| Crystal | Space group | Case | Theory | Remark | Stored energy of the relaxed damage [eV] |
|---|---|---|---|---|---|
| MgO | Fm-3m | lattice Mg atom given an initial recoil energy, 6-fold coordinated by O, 184 atoms in the cell, 0 K, knock-on direction ≈3° from [111] and 52° from an outward bond vector, O atom 3.6 Å ahead and 0.2 Å off that line, one run with recoil energy 67.5 eV | RPBE on r2SCAN geometries | not checked against measurements | 9.80 |